DFT results

With DFT-PBEsol, we obtain for the (100) surface of SrZn2Al5 (space group Immm) (10.4 Å film) a density of states within about 0.2 eV of the Fermi level of 0.330 states/eV per atom.